Calculated properties

Calculations on Cr$_4$PdAlS$_8$ (space group F-43m, cubic) (spins tetrahedral) with PBEsol yield a largest spin moment on one atom of 2.601 μB and an energy relative to the parallel start of 42.98 meV per Cr atom.
Calculations on Bi2WO6 (space group C2/m) (-1.5% uniaxial strain along [010]) with HSE06 yield a theoretical band gap of 3.1 eV.
Calculations on ordered Ba$_{0.75}$Sr$_{0.25}$O (space group Amm2, orthorhombic) with HSE06 yield a theoretical band gap of 3.0 eV.
With HSE06, we obtain for caesium orthovanadate (space group Imm2, orthorhombic) (on the lattice of Cs3TaO4) (remark: doubtful) a hole mass (harmonic mean over directions) of 4.584 m_e.
Calculations on HfRhGa (space group P-62m, hexagonal) with PBEsol yield a formation energy of -0.8 eV per atom.
Calculations on Sc$_5$Ge$_3$ (space group P6$_3$/mcm, hexagonal) (+3% biaxial strain in the (0001) plane) with HSE06 yield a volume of 21 Å³ per atom.
With r2SCAN, we obtain for TiVIr$_6$ (space group P-6m2, hexagonal) (at 10 GPa) a volume of 14 Å³ per atom.
With r2SCAN, we obtain for Rb$_2$NaCrI$_6$ (space group P-3m1, trigonal) a formation energy of -1.4 eV per atom.
With r2SCAN+D3(BJ), we obtain for GeBi$_2$S$_2$Te$_2$ (space group Pmm2, orthorhombic) (at 0.5 GPa) a volume of 30 Å³ per atom.
With MACE-MPA-0 (machine-learned potential), we obtain for Zr3PtNiAgAl3 (space group P-62m) a volume of 18 Å³ per atom.
With HSE06, we obtain for Zr$_6$N$_6$TeS$_2$ (space group P-31m, trigonal) a theoretical band gap of 1.1 eV.
Calculations on Ga$_2$Al$_4$As$_3$N$_3$ (space group P3m1, trigonal) with PBEsol yield a formation energy of -0.5 eV per atom.